First-principles data

compound, symmetry, case, theory, remark, core-level Hf 4f binding-energy shift (relative to the perfect crystal) [eV]
monoclinic HfO2, P21/c, "C on O's site, charge -2, on the O site with 4 Hf at 2.14 to 2.25 Å, atom: Hf with 6 O at 2.08 to 2.31 Å and 1 C at 2.10 Å, 2.1 Å from the defect", HSE06 ΔSCF on r²SCAN geometries, "such values missed their lab check, which had only other elements; the frozen core may make Hf's shifts 10 to 20% too large", -1.52